First-principles data

## amorphous 1:4:1 indium-gallium-zinc oxide, Ga atom (bonded to 4 O at 1.79 to 1.95 Å), defect-free, quenched sample 7
r2SCAN results
remark: such values missed their lab check; a learned potential made the glass
quadrupole coupling C_Q of ⁷¹Ga: 25.2 MHz
field-gradient asymmetry η: 0.79

## NH adsorbed on Rh(100), 1.16 nm² cell
RPBE//rev-vdW-DF2 results
remark: the surface itself rearranges
mean formation energy per adsorbate (12.0 per nm², against NH3(g) and H2(g)): 0.84 eV
mean formation energy per adsorbate (13.8 per nm², against NH3(g) and H2(g)): 0.93 eV

## gaseous CoCp(thf)⁺, quartet, cation of: (cyclopentadienyl)(tetrahydrofuran)cobalt
ωB97M-V//ωB97X-D3(BJ) results
remark: the doublet is spin-contaminated, so the true gap may differ much
electronic energy of the doublet relative to the quartet: 0.57 eV

## the aqueous oxidation of the Ga-N bond of Ga(OH)2(H2O)-NH2 (a cluster model of GaN) by H2O2, 3 further explicit waters, etchant at 1 mol/L, multistep oxidation
ωB97M-V/C-PCM//B3LYP-D4 results
remark: this method missed its lab check; includes the metal's uptake of water; the metal may hold too few waters
Gibbs energy of the first transition state relative to the separated reactants (Ga-O forms and 2 H transfers, 25 °C): 48.4 kJ/mol

## free-standing (101)-oriented film of polar orthorhombic HfO2 (Pmn21, 6 cation layers thick), indexed on a 3.4 × 5.1 × 3.8 Å cell, with 2 H2O taken up on each face per 26 Å² cell, faces named by its polarization as cut
one-shot HSE06 on r²SCAN+rVV10 orbitals and geometries results
remark: the same calculation in r2SCAN+rVV10 missed its lab check; the film left that phase as it relaxed, and what it became depends on the search; rough, as the bare film leaves this phase
energy change from the bare film (per H2O taken up, negative if favorable): -1.065 eV

## intermediate of the gas-phase silylation Pt(CH3)2(cod) + SiH2Cl2 → Pt(SiHCl2)(CH3)(cod) + CH4, singlet, whose only reacting bonds are the old Pt-C and the new Pt-Si; cod: 1,5-cyclooctadiene
PW6B95-D3(BJ)//ωB97X-D3(BJ) results
remark: not checked against measurements
enthalpy at 298 K relative to the separated reactants: -14.3 kJ/mol

## TiB2 (P6/mmm), added Cu atom, having taken the site of one B, which it pushed off
r2SCAN results
Bader charge of Cu: -0.62 e
magnetic moment of Cu: 0 μB
relaxation volume: 17.7 Å³
shortest Cu-B distance: 1.89 Å
shortest Cu-Ti distance: 2.41 Å

## near-surface Cl out-diffusion in Ti(0001), 1.9 Cl atoms/nm², from its most stable site 2.15 to 4.3 Å deep to that up to 2.15 Å deep
r²SCAN+rVV10 on rescaled rev-vdW-DF2 geometries results
remark: not checked against measurements; magnetic, but relaxed without spin; a whole plane shifted sideways, so it may depend on the slab's size; not the effective barrier, as the route passes a lower minimum that would trap the atom
energy of the saddle point relative to the starting site (without zero-point energy): 1.75 eV

## sapphire (Al2O3), vanadium incorporated on the Al sublattice, charge 0, spin 1, about C3 symmetry, nucleus: Al with 6 O at 1.85 to 1.97 Å, 3.52 Å from the atom with the most spin, mean of 6 alike
DD-PBE0 on HSE06 geometries results
remark: the isotropic part lacks core polarization
isotropic ²⁷Al hyperfine coupling a: 2.79 MHz
axial ²⁷Al hyperfine coupling b (A∥ = a + 2b): 0.60 MHz

## parallel two-layer GaS with the top layer sliding from BccB to CaaC over an AbbA bottom layer, under a vertical pressure of 8 GPa, sites lettered from the bottom, anions in capitals
r²SCAN+rVV10 results
remark: not checked against measurements
energy of a shear domain wall (Frenkel-Kontorova model): 1.630 eV/nm
energy of a tensile domain wall (Frenkel-Kontorova model): 2.635 eV/nm
width of a tensile domain wall (Frenkel-Kontorova model): 3.20 nm

## shorted metal/Al0.86B0.14N/metal structure ((0001)-oriented wurtzite film, Ti(0001) electrodes), 8 cation planes thick, ordered alloy with zigzag chains of the rarer cation, hcp Ti strained to fit the film, single domain
TASK on r²SCAN+rVV10 geometries results
remark: the same calculation in r2SCAN+rVV10 missed its lab check; an electrode reconstructed; an interface reacted; includes any change in the interface's bonding
change in the electron barrier on polarization switching (pointing away from the electrode minus toward it): 0.04 eV

## (101)-oriented alpha-cristobalite SiO2 with a silanol number of 4.9 OH/nm2 (all single silanols), reaction Ta-O-H* + GaMe3 → Ta-O-GaMe2* + CH4 (next cycle's ligand exchange; following O-H* + TaCl5 → O-TaCl4* + HCl and then O-TaCl4* + H2O → O-TaCl3(OH)* + HCl and then O-TaCl3(OH)* + H2O → O-TaCl2(OH)2* + HCl and then O-TaCl2(OH)2* + H2O → O-TaCl(OH)3* + HCl and then O-TaCl(OH)3* + H2O → O-Ta(OH)4* + HCl; the grafted Ta is bonded to one O and one OH of the surface), 1.63 nm² cell
r²SCAN+rVV10 results
remark: not checked against measurements
adsorption energy before reaction (negative if bound): -1.05 eV
reaction energy (from the separated reactants to the separated products, at the best site found): -1.95 eV

## gas-phase formation of HfH2(CH3O)2 and CH3OH from HfH(CH3O)3 and H2 by protonolysis
ωB97M-V//ωB97X-D3(BJ) results
remark: this method missed its lab check on activation energies; the saddle lies below the separated products
activation enthalpy at 298 K (from separated reactants, singlet path): 133.6 kJ/mol

## Si(100)-(2×1), with one H on each dimer atom, etch step (*Si)Si(OH)3 + H2O(g) + H2O(g) → *SiH + H2O(g) + Si(OH)4(g) (H2O breaking the last Si-Si back bond, with a second H2O as the proton's relay; once the site has reacted with 2 H2O), 1.18 nm² cell
ωB97M-V//r²SCAN+rVV10 with a CCSD(T) cluster correction results
remark: not checked against measurements
co-adsorption energy of both molecules before reaction (negative if bound): -0.93 eV
reaction energy (from the separated reactants to the separated products): -1.10 eV
reaction energy (from the separated reactants to the adsorbed products, before desorption): -1.85 eV
desorption energy of both gaseous products: 0.75 eV

## wurtzite CdSe (P63mc), interstitial Pt
r²SCAN+rVV10 with HSE06 band edges results
remark: a lower state may be missing
zero phonon line (electron capture at charge +1): 1.04 eV
relaxation energy (electron capture at charge +1): 0.52 eV
emission width at 300 K (electron capture at charge +1): 0.39 eV

## amorphous 3:1:1 indium-gallium-zinc oxide, O atom (bonded to 3 In and 1 Zn; 3.12 Å from the defect) (the higher in coupling of 2 such) at an O vacancy holding one H (charge -1; as H on metal; the missing O was bonded to 2 In and 2 Zn; nearest metals Zn at 1.8 Å, Zn at 1.9 Å, In at 2.1 Å, In at 2.6 Å and Zn at 3.7 Å)
HSE06 on r²SCAN geometries results
remark: such values missed their lab check; a learned potential made the glass; it may ionize in a larger cell; metals trap two of the electrons, and in HSE06 such forms are almost never as stable as charge +1
quadrupole coupling C_Q of ¹⁷O: 1.72 MHz